Hf₅Te₄ in I4/m
functional: vdW-DF-cx
net magnetic moment μ: 0.0 μB per atom